First-principles data

Q: What does DFT-r2SCAN give for the (110) surface of Cu2GaAlSe4 [I-4] (ending in CuAlSe2 over CuGaSe2, from the bulk band edges)?
A: The CBM depth below vacuum is 4.2 eV.

Task: estimate the DFT-r2SCAN result for BaZnPF (102) [P4/nmm] (terminated by ZnF over Ba, from the bulk band edges).
Answer: CBM depth below vacuum 2.8 eV

Q: What does DFT-HSE06 give for Sr2Zr7O16 (0001) [R-3] (terminated by 3 O over 3 Zr, from the bulk band edges)?
A: The CBM depth below vacuum is 1.8 eV.

Q: What does DFT-HSE06 give for SmSF (100) [P4/nmm] (terminated by half a plane of SmSF over SmSF, from the bulk band edges) (remark: 4f levels left out)?
A: The CBM depth below vacuum is 3.9 eV.

Q: What does r²SCAN+rVV10 give for GeP2 (010) [Pbam] (terminated by P over P and P, from the bulk band edges)?
A: The CBM depth below vacuum is 4.3 eV.

Q: What does DFT-r2SCAN give for the (01-11) surface of Ba3ZrSn2O9 [P-3m1] (ending in Ba3O3 over ZrSn2O6, from the bulk band edges)?
A: The CBM depth below vacuum is 0.5 eV.

Task: estimate the DFT-HSE06 result for Sr2MgTeO6 (20-1) [C2/m] (terminated by half a plane of Mg over SrO2, from the bulk band edges).
Answer: CBM depth below vacuum 0.8 eV

Task: estimate the DFT-HSE06 result for the (010) surface of AgZnGaSe3 [Cm] (ending in AgZnGaSe3 over AgZnGaSe3, from the bulk band edges).
Answer: CBM depth below vacuum 4.5 eV

Q: What does DFT-HSE06 give for Ba6Bi2Te3O18 (001) [Immm] (terminated by 2 O over BiTeO2, from the bulk band edges)?
A: The CBM depth below vacuum is 3.3 eV.

Q: What does DFT-HSE06 give for TlTbS2 (10-14) [R-3m] (terminated by S over TlTb, from the bulk band edges) (remark: 4f levels left out)?
A: The CBM depth below vacuum is 2.4 eV.

Task: estimate the DFT-r2SCAN result for the (101) surface of SnGe2Si [I-42d] (ending in half a plane of Ge over Sn, from the bulk band edges).
Answer: CBM depth below vacuum 3.8 eV

Q: What does DFT-HSE06 give for Y2Ti2O7 (010) [C2/m] (terminated by Y over 2 O, from the bulk band edges)?
A: The CBM depth below vacuum is 1.0 eV.

Task: estimate the r²SCAN+rVV10 result for the (100) surface of CaLa2Se4 [I-42d] (ending in half a plane of Se over La, 2 Se and 2 La, from the bulk band edges).
Answer: CBM depth below vacuum 2.9 eV

Task: estimate the DFT-HSE06 result for Ca2BiO4 (111) [Fd-3m] (terminated by 1.5 O (out of 4 O) over Bi, from the bulk band edges).
Answer: CBM depth below vacuum 4.0 eV

Q: What does DFT-HSE06 give for the (10-11) surface of SrMgCoF6 [P-31c] (ending in F over F and Co, from the bulk band edges)?
A: The CBM depth below vacuum is 1.6 eV.

Task: estimate the DFT-r2SCAN result for the (100) surface of BaGe2P2 [P42mc] (ending in half a plane of Ba over Ge, from the bulk band edges).
Answer: CBM depth below vacuum 1.4 eV